DFT results

La₃Ge₂Si (#63) by r2SCAN => shear modulus 42 GPa, elastic modulus 105 GPa
MgGeWN₄ (#146) by r2SCAN => shear modulus 49 GPa, elastic modulus 130 GPa
Tl₇La (#225) by r2SCAN => shear modulus 14 GPa, elastic modulus 38 GPa
NbBO₄ (#141) by r2SCAN+rVV10 => shear modulus 160 GPa, elastic modulus 405 GPa
Ti₂HfMg₂CN₄ (#160) by PBEsol => shear modulus 157 GPa, elastic modulus 378 GPa
Ti8Pt8Si7As (F-43m) by PBEsol => shear modulus 69 GPa, elastic modulus 184 GPa
BiSe₂ (#12) by r2SCAN+rVV10 => shear modulus 16 GPa, elastic modulus 40 GPa
CdPtSc₆ (#210) by r2SCAN => shear modulus 19 GPa, elastic modulus 54 GPa
Zn₂Ba₄O (#123) by r2SCAN => shear modulus 15 GPa, elastic modulus 36 GPa
SnCu₂Cs₂S₄ (#70) by r2SCAN+rVV10 => shear modulus 8 GPa, elastic modulus 22 GPa
SrBaGeO₄ (#19) by PBEsol => shear modulus 41 GPa, elastic modulus 105 GPa
CuAc₂O₄ (#139) by r2SCAN => shear modulus 64 GPa, elastic modulus 166 GPa
TaIrGe (F-43m) by r2SCAN => shear modulus 85.8 GPa, elastic modulus 227 GPa
Ti3SnO (Pm-3m) by r2SCAN+rVV10 => shear modulus 77 GPa, elastic modulus 196 GPa
Nb₆Zr₁₂Hf₈CaN₂₇ (#225) by PBEsol => shear modulus 162 GPa, elastic modulus 408 GPa
Pb₃AgSc₅ (#193) by r2SCAN => shear modulus 45 GPa, elastic modulus 112 GPa
CuMnVO4 (Cmcm) by r2SCAN+U => shear modulus 43 GPa, elastic modulus 114 GPa
BeMn₁₆Ca₇As₁₆ (#6) by r2SCAN => shear modulus 37 GPa, elastic modulus 92 GPa
Ag₃Pr₃Sb₄ (#220) by r2SCAN+rVV10 => shear modulus 41 GPa, elastic modulus 103 GPa
BaCaZn (Cmcm) by r2SCAN => shear modulus 10 GPa, elastic modulus 25 GPa
AcHO (#129) by r2SCAN => shear modulus 48 GPa, elastic modulus 121 GPa
smithsonite (ZnCO₃) (#167) by r2SCAN => shear modulus 58 GPa, elastic modulus 153 GPa
ThLi₈Te₆ (#148) by r2SCAN+rVV10 => shear modulus 17 GPa, elastic modulus 43 GPa
GeIrSe (#14) by r2SCAN => shear modulus 95 GPa, elastic modulus 234 GPa